Calculated properties

| compound | symmetry | system | theory | result | experiment |
|---|---|---|---|---|---|
| Mg2ScSbO6 | R-3 | - | r2SCAN meta-GGA | density 4.52 g cm⁻³; signed distance to the hull of all other phases (positive above) 42 meV atom⁻¹; cohesive energy (E_coh) 5.41 eV atom⁻¹ | - |
| SmPaO4 | R-3m | - | r2SCAN meta-GGA | density 9.17 g cm⁻³; signed distance to the hull of all other phases (positive above) -133 meV atom⁻¹ | - |
| AgTa3V2O13 | R-3c | - | r²SCAN+rVV10 | density 6.96 g cm⁻³; signed distance to the hull of all other phases (positive above) 47 meV atom⁻¹; cohesive energy (E_coh) 6.60 eV atom⁻¹ | - |
| PbWTe3 | P-1 | - | r²SCAN+rVV10 | density 8.62 g cm⁻³; signed distance to the hull of all other phases (positive above) 30 meV atom⁻¹; cohesive energy (E_coh) 4.04 eV atom⁻¹; DOS(EF) 0.11 per eV per atom | - |
| LiMg3Pt2Ga2 | P3m1 | - | r2SCAN meta-GGA | density 7.36 g cm⁻³; signed distance to the hull of all other phases (positive above) 13 meV atom⁻¹; cohesive energy (E_coh) 3.67 eV atom⁻¹; DOS(EF) 0.44 per eV per atom | - |
| In2Nb4N3 | R-3m | - | r2SCAN meta-GGA | density 8.46 g cm⁻³; signed distance to the hull of all other phases (positive above) 105 meV atom⁻¹; cohesive energy (E_coh) 5.82 eV atom⁻¹; DOS(EF) 0.45 per eV per atom | - |
| Ca6Y4CoNi15GaSi3 | P-1 | - | r2SCAN meta-GGA | density 6.02 g cm⁻³; signed distance to the hull of all other phases (positive above) 93 meV atom⁻¹; cohesive energy (E_coh) 4.36 eV atom⁻¹; DOS(EF) 0.59 per eV per atom | - |
| PbO | Pnma | - | r2SCAN meta-GGA | density 9.23 g cm⁻³; cohesive energy (E_coh) 4.03 eV atom⁻¹ | PbO (phase not stated): density 9.25 g/cm³ (powder), cohesive energy 661.5 kJ/mol (298 K) |
| MoO3 | I-43m | - | r²SCAN+U | density 4.23 g cm⁻³; signed distance to the hull of all other phases (positive above) 9 meV atom⁻¹ | MoO3 (rhombic, Pnma): density 4.7 g/cm³ |
| Fe(NO3)2 | C2/c | - | r²SCAN+U+rVV10 | density 2.90 g cm⁻³; signed distance to the hull of all other phases (positive above) 53 meV atom⁻¹ | - |
| Pt3Hg2Zn2 | C2/m | - | DFT-LDA | density 15.97 g cm⁻³; DOS(EF) 0.23 per eV per atom | - |
| Hf2NbWC4 | R-3m | - | r2SCAN meta-GGA | density 12.32 g cm⁻³; signed distance to the hull of all other phases (positive above) 25 meV atom⁻¹; cohesive energy (E_coh) 7.93 eV atom⁻¹; DOS(EF) 0.21 per eV per atom | - |
| Zr2Si2SbTe | P4/nmm | - | r2SCAN meta-GGA | density 6.53 g cm⁻³; signed distance to the hull of all other phases (positive above) 47 meV atom⁻¹; cohesive energy (E_coh) 4.98 eV atom⁻¹; DOS(EF) 0.28 per eV per atom | - |
| Hf2Si3 | Pmma | - | r2SCAN meta-GGA | density 8.28 g cm⁻³; cohesive energy (E_coh) 5.82 eV atom⁻¹; DOS(EF) 0.483 per eV per atom | - |
| Ag2Ir2O7 | Imma | - | r2SCAN meta-GGA | density 9.21 g cm⁻³; cohesive energy (E_coh) 4.24 eV atom⁻¹; DOS(EF) 0.363 per eV per atom | - |
| Dy3ScS6 | Ia-3 | - | r2SCAN meta-GGA | density 4.94 g cm⁻³; signed distance to the hull of all other phases (positive above) 12 meV atom⁻¹ | - |
| Y2ScN3 | P-3m1 | - | r2SCAN meta-GGA | density 5.40 g cm⁻³; signed distance to the hull of all other phases (positive above) 52 meV atom⁻¹; cohesive energy (E_coh) 6.42 eV atom⁻¹ | - |
| Ca3Dy2O6 | C2/m | - | r2SCAN meta-GGA | density 5.44 g cm⁻³; signed distance to the hull of all other phases (positive above) 94 meV atom⁻¹ | - |
| YCuO3 | C2/m | no spin | r2SCAN meta-GGA | density 5.45 g cm⁻³; cohesive energy (E_coh) 5.60 eV atom⁻¹ | - |
| Ba3SnS5 | P4/ncc | - | r2SCAN meta-GGA | density 4.36 g cm⁻³; signed distance to the hull of all other phases (positive above) 23 meV atom⁻¹; cohesive energy (E_coh) 4.51 eV atom⁻¹ | - |
| TiCoGa5 | I4/mmm | - | r2SCAN meta-GGA | density 7.16 g cm⁻³; signed distance to the hull of all other phases (positive above) 23 meV atom⁻¹; cohesive energy (E_coh) 3.67 eV atom⁻¹; DOS(EF) 0.38 per eV per atom | - |
| AuInS2 | R-3m | - | r2SCAN meta-GGA | density 6.55 g cm⁻³; signed distance to the hull of all other phases (positive above) -13 meV atom⁻¹; cohesive energy (E_coh) 3.47 eV atom⁻¹ | - |
| Pd2GaSn3 | I-42d | - | r2SCAN meta-GGA | density 8.27 g cm⁻³; signed distance to the hull of all other phases (positive above) 34 meV atom⁻¹; cohesive energy (E_coh) 3.82 eV atom⁻¹; DOS(EF) 0.33 per eV per atom | - |
| Ba3Pb2O3 | P4/nmm | - | r²SCAN+rVV10 | density 7.77 g cm⁻³; signed distance to the hull of all other phases (positive above) 20 meV atom⁻¹; cohesive energy (E_coh) 4.78 eV atom⁻¹; DOS(EF) 0.15 per eV per atom | - |
| TiO2-OI | Pbca | - | r2SCAN meta-GGA | density 4.61 g cm⁻³; signed distance to the hull of all other phases (positive above) 56 meV atom⁻¹; cohesive energy (E_coh) 6.73 eV atom⁻¹ | density 4.14 g/cm³ (brookite, specific gravity of mineral); TiO2 (phase not stated): cohesive energy 6.45 eV per atom (heats of formation) |
| Si2BP | I-42d | - | r2SCAN meta-GGA | density 2.68 g cm⁻³; signed distance to the hull of all other phases (positive above) 36 meV atom⁻¹; cohesive energy (E_coh) 4.93 eV atom⁻¹ | - |
| HfZrN2IBr | P2_1/m | - | r2SCAN meta-GGA | density 6.70 g cm⁻³; signed distance to the hull of all other phases (positive above) 24 meV atom⁻¹; cohesive energy (E_coh) 5.80 eV atom⁻¹ | - |
| Ba12Sr5PtU6O36 | P-1 | - | HSE06 hybrid DFT | density 6.97 g cm⁻³; signed distance to the hull of all other phases (positive above) 28 meV atom⁻¹ | - |
| Na4SnS4 | P-42_1c | - | r²SCAN+rVV10 | density 2.69 g cm⁻³; signed distance to the hull of all other phases (positive above) -26 meV atom⁻¹; cohesive energy (E_coh) 3.41 eV atom⁻¹ | density 2.637 g/cm³ (tetragonal, calculated from X-ray cell) |
| Li15CuNi4(PO4)8 | P1 | - | r²SCAN+U | density 2.99 g cm⁻³; signed distance to the hull of all other phases (positive above) 47 meV atom⁻¹ | - |
| MgScO(BO3) | Pnma | - | r²SCAN+rVV10 | density 3.39 g cm⁻³; signed distance to the hull of all other phases (positive above) -11 meV atom⁻¹; cohesive energy (E_coh) 6.64 eV atom⁻¹ | density 3.325 g/cm³ (warwickite, X-ray diffraction) |
| MgZnO2 | R-3m | - | r2SCAN meta-GGA | density 5.32 g cm⁻³; signed distance to the hull of all other phases (positive above) 49 meV atom⁻¹; cohesive energy (E_coh) 4.46 eV atom⁻¹ | - |